harmonic transition-state theory on RPBE//rev-vdW-DF2 gives the reaction Ru(tmm)(CO)3* → Ru(CH2C(CH)CH2)(CO)3* + H* on Al-terminated RuAl(100) precovered with 14.9 Al per nm² (1.61 nm² cell, tmm: trimethylenemethane) (remark: the surface itself rearranges; an adsorbed state may be short-lived; the layer is metastable; a lower path, on which other bonds change too, may exist; may be too fast, as any rise to the separated fragments isn't counted; the reactant is unbound in this method, so this means little) a log₁₀ of the forward rate constant k$_{f}$ (s⁻¹) at 200 °C of 9.0, a log₁₀ of the forward rate constant k$_{f}$ (s⁻¹) at 300 °C of 10.3 and a log₁₀ of the forward rate constant k$_{f}$ (s⁻¹) at 400 °C of 11.2.

harmonic transition-state theory on RPBE//rev-vdW-DF2 predicts that the reaction SiF3CH3* → SiF2CH3* + F* on Co/Si-terminated CoSi2(110) (remark: the reactant is unbound in this method, so this means little) has a log₁₀ of the forward rate constant k$_{f}$ (s⁻¹) at 200 °C of -2.9, a log₁₀ of the forward rate constant k$_{f}$ (s⁻¹) at 300 °C of -0.3 and a log₁₀ of the forward rate constant k$_{f}$ (s⁻¹) at 400 °C of 1.5.

harmonic transition-state theory on optB88-vdW//rev-vdW-DF2 predicts that the reaction of adsorbed MoBr$_{4}$ with adsorbed B to give adsorbed MoBr$_{3}$ and adsorbed BBr on Mo(110) pre-covered with 23.2 B atoms per nm² (slab cell with a surface area of 1.12 nm²) (remark: the same calculation in rev-vdW-DF2 missed its lab check on clean surfaces' barriers; the path may rise further; only an estimate, as no saddle converged; may be too fast, as any rise to the separated fragments isn't counted) has a log10 of the site-normalized forward rate constant in s⁻¹ at unit coverages, 200 °C of 5.8, a log10 of the site-normalized forward rate constant in s⁻¹ at unit coverages, 300 °C of 6.9 and a log10 of the site-normalized forward rate constant in s⁻¹ at unit coverages, 400 °C of 7.7.

harmonic transition-state theory on RPBE//rev-vdW-DF2 gives the surface reaction Si$_{2}$H$_{6}$(a) → SiH$_{3}$SiH$_{2}$(a) + H(a) on the Si termination of NbSi$_{2}$(10$\bar{1}$2) in the presence of 13.7 preadsorbed Si atoms per nm² (slab cell with a surface area of 1.53 nm²) (remark: the layer has a lower arrangement that the search missed; the reactant is unbound in this method, so this means little) a log₁₀ of the forward rate constant k$_{f}$ (s⁻¹) at 200 °C of 4.1, a log₁₀ of the forward rate constant k$_{f}$ (s⁻¹) at 300 °C of 5.3 and a log₁₀ of the forward rate constant k$_{f}$ (s⁻¹) at 400 °C of 6.2.

harmonic transition-state theory on RPBE//rev-vdW-DF2 gives the reaction Ni(acac)2* → Ni(CH3C(O)CC(CH3)O)(acac)* + H* on Al/Ni-terminated NiAl(110) precovered with 1.8 CH3CH(CH2)CH3 per nm² (1.64 nm² cell, acac: acetylacetonate) (remark: may be too fast, as any rise to the separated fragments isn't counted; the reactant is unbound in this method, so this means little) a log₁₀ of the forward rate constant k$_{f}$ (s⁻¹) at 200 °C of -10.9, a log₁₀ of the forward rate constant k$_{f}$ (s⁻¹) at 300 °C of -7.1 and a log₁₀ of the forward rate constant k$_{f}$ (s⁻¹) at 400 °C of -4.3.

harmonic transition-state theory on rev-vdW-DF2 gives CHOH* → CH* + OH* on D0₂₃ ZrAl$_{3}$(110) (Al-terminated) (remark: this method missed its lab check on barriers) a log₁₀ of the forward rate constant k$_{f}$ (s⁻¹) at 200 °C of 10.8, a log₁₀ of the forward rate constant k$_{f}$ (s⁻¹) at 300 °C of 11.0, a log₁₀ of the forward rate constant k$_{f}$ (s⁻¹) at 400 °C of 11.2 and a log10 of the reverse rate coefficient in s⁻¹ per surface site at 300 °C, for unit coverages of the reacting species of -8.5.

harmonic transition-state theory on optB88-vdW//rev-vdW-DF2 predicts that the reaction Ru(C6H6)(chd)* + O* → Ru(cyclo[CH2CHCHCHCHCH])(C6H6)* + OH* on Ru(10-11) (chd: 1,3-cyclohexadiene) (remark: the same calculation in rev-vdW-DF2 missed its lab check on barriers) has a log10 of the site-normalized forward rate constant in s⁻¹ at unit coverages, 200 °C of -7.6, a log10 of the site-normalized forward rate constant in s⁻¹ at unit coverages, 300 °C of -3.8 and a log10 of the site-normalized forward rate constant in s⁻¹ at unit coverages, 400 °C of -1.2.

harmonic transition-state theory on optB88-vdW//rev-vdW-DF2 gives the dissociation step *W(C$_{6}$H$_{6}$)$_{2}$ → *W(C$_{6}$H$_{6}$) + *C$_{6}$H$_{6}$ on the (110) facet of W (remark: the same calculation in rev-vdW-DF2 missed its lab check on barriers; the path may rise further; only an estimate, as no saddle converged) a log₁₀ of the forward rate constant k$_{f}$ (s⁻¹) at 200 °C of 2.6, a log₁₀ of the forward rate constant k$_{f}$ (s⁻¹) at 300 °C of 4.1, a log₁₀ of the forward rate constant k$_{f}$ (s⁻¹) at 400 °C of 5.2 and a common logarithm of the reaction probability per molecule striking the surface from the gas at 300 °C of 0.0.